Computed values

compound, space group, functional, remark, result
Sn2GeSi5, R3m, PBEsol, without LO-TO splitting, highest optical phonon frequency at Γ 459 1/cm
CaPtSiN, "P4/nmm, No. 129", PBEsol, -, average volume per atom 16 A^3/atom